Simulation summary

Q: What does r²SCAN give for the (100) MgPb surface (No. 51) (film 10.7 angstroms in thickness)?
A: The calculated band gap is 0.00 eV.

Task: estimate the PBE0@PBE result for CaF2 (Fm-3m).
Answer: calculated band gap 10.03 eV
As measured, it has a band gap of 12.1 eV.

Q: What does r²SCAN give for the (11$\bar{2}$0) Nb$_2$CoCuSn$_2$ surface (No. 156) (film 8.7 angstroms in thickness)?
A: The calculated band gap is 0.00 eV.

Q: What does rSCAN give for the (11$\bar{2}$0) BiSb surface (No. 160) (film 11.1 angstroms in thickness)?
A: The calculated band gap is 0.18 eV.

Q: What does r²SCAN+D4 give for the (100) Al$_2$BN$_3$ surface (No. 36) (film 8.9 angstroms in thickness)?
A: The calculated band gap is 3.21 eV.

Task: estimate the HSE06 result for the (001) surface of rock-salt SnTe (Fm-3m) (9.4 Å film).
Answer: calculated band gap 0.50 eV
When bulk SnTe (rock-salt, Fm-3m) is measured, the band gap is 0.3 eV (0 K, direct).

Q: What does LDA give for CoCu2 (I4/mmm)?
A: The calculated band gap is 0.00 eV.

Q: What does PBEsol give for HfS2 (I-42d)?
A: The calculated band gap is 2.27 eV.
Measurements on HfS2 (hexagonal) find a band gap of 2.0 eV (indirect).